Calculated properties

formula & case & method & remark & solution energy relative to corundum and monoclinic ZrO₂ [eV per Al] \\
\hline
m-ZrO₂ (111) slab in vacuum (P21/c, 6 cation layers) & Zr-site Al doping in the second metal layer, 2 Al and 1 vacant O site per 49 Å² of film, uncapped & one-shot HSE06 on r2SCAN+rVV10 orbitals and geometries & not checked against measurements & 1.014 \\